Relaxed structures from a DFT study of the reaction O-H* + TiCl4 → O-TiCl3* + HCl (first ligand exchange) on hydroxylated anatase TiO2(001), with 4.7 terminal OH per nm²

They can include metastable forms and reference structures, such as a clean host or a free molecule. Learned potentials proposed many of the starting structures, and made any amorphous part.

A slab (Cl3H11O78Ti37), relaxed in r2SCAN+rVV10 with the first 63 atoms held:
129
Lattice="11.3252 0 0 0 11.3252 0 0 0 27.5" pbc="T T F"
H 8.209 0.358 6
H 1.219 0.565 6.51
H 5.074 3.081 6.616
O 7.602 0.597 6.709
H 11.316 2.146 6.725
O 0.296 0.587 6.818
O 3.492 0.589 6.821
H 3.692 1.567 6.768
H 7.426 2.144 6.76
O 11.254 3.138 6.788
O 4.137 3.077 6.883
O 7.269 3.125 6.881
O 0.017 5.879 7.621
O 3.733 5.895 7.627
O 7.56 5.909 7.598
O 11.28 9.149 7.622
O 3.805 9.166 7.598
O 7.571 9.197 7.658
Ti 11.31 4.165 8.206
Ti 3.755 10.856 8.22
Ti 7.536 10.867 8.233
Ti 3.772 4.221 8.28
Ti 7.527 4.213 8.252
Ti 11.322 10.812 8.269
Ti -0.001 7.499 8.414
Ti 3.772 7.538 8.405
Ti 7.549 7.511 8.417
O 9.453 11.131 8.65
O 5.666 11.151 8.643
O 1.91 3.917 8.657
O 9.411 4.004 8.693
O 5.645 4.198 8.778
O 5.663 7.532 8.775
O 9.435 7.519 8.785
O 1.884 7.566 8.781
O 1.871 10.9 8.752
O 3.765 3.738 10.233
O 7.541 3.722 10.218
O 11.323 3.737 10.187
O 7.551 11.246 10.197
O 11.315 11.25 10.237
O 3.781 11.277 10.204
O 3.774 7.502 10.328
O 7.546 7.479 10.333
O 11.324 7.494 10.337
Ti 1.874 3.714 10.639
Ti 9.431 3.734 10.633
Ti 5.655 11.305 10.639
Ti 9.438 11.298 10.65
Ti 5.659 3.75 10.664
Ti 1.887 7.501 10.727
Ti 5.658 7.518 10.728
Ti 9.437 7.51 10.728
Ti 1.89 11.271 10.658
O 1.877 1.839 11.058
O 5.665 1.846 11.06
O 9.434 1.844 11.06
O 1.883 5.615 11.093
O 5.657 5.632 11.125
O 9.435 5.617 11.103
O 1.894 9.389 11.119
O 5.66 9.404 11.093
O 9.427 9.398 11.096
O 1.937 3.721 12.648
O 1.881 11.292 12.65
O 5.651 11.281 12.612
O 9.436 11.293 12.639
O 5.665 3.729 12.694
O 9.357 3.729 12.656
O 1.857 7.502 12.7
O 5.654 7.527 12.696
O 9.47 7.51 12.695
Ti 9.339 1.87 13.043
Ti 5.663 9.413 13.046
Ti 1.961 1.85 13.052
Ti 5.65 1.84 13.06
Ti 1.878 5.592 13.111
Ti 5.664 5.605 13.132
Ti 9.441 5.604 13.119
Ti 1.84 9.4 13.061
Ti 9.485 9.41 13.058
O 11.305 1.892 13.405
O 7.567 9.399 13.45
O 3.787 1.804 13.485
O 7.519 1.765 13.459
O 11.322 5.509 13.505
O 3.771 5.641 13.548
O -0.001 9.44 13.48
O 3.758 9.427 13.452
O 7.545 5.648 13.567
O 5.666 1.575 14.997
O 1.906 1.795 15.012
O 9.361 1.859 15.028
O 1.857 9.445 15.027
O 9.475 9.405 15.037
O 5.66 9.455 14.999
O 1.872 5.776 15.072
O 5.644 5.814 15.097
O 9.463 5.798 15.075
Ti 11.313 1.802 15.228
Ti 7.565 9.403 15.349
Ti 3.763 9.454 15.347
Ti 7.534 1.431 15.478
Ti 3.782 1.469 15.507
Ti 3.778 6.076 15.523
Ti 0.006 9.599 15.503
Ti 11.322 5.766 15.557
Ti 7.553 6.052 15.557
O 11.259 0.068 15.734
O 11.312 3.594 15.946
O 0.007 7.617 16.07
O 3.738 7.758 16.07
O 7.549 7.77 16.12
O 3.738 11.102 16.118
O 7.595 11.092 16.088
O 3.933 2.523 16.912
H 0.009 3.724 16.907
O 7.269 2.487 16.964
O 7.596 5.047 16.988
H 3.829 3.509 17.055
H 7.555 4.056 17.067
O 3.712 5.075 17.063
H 6.38 2.433 17.348
O 0.074 5.579 17.404
H 3.273 5.479 17.832
Cl 0.381 9.717 17.92
Ti 0.126 7.275 17.971
Cl 2.053 7.084 19.12
Cl 9.608 7.368 19.161
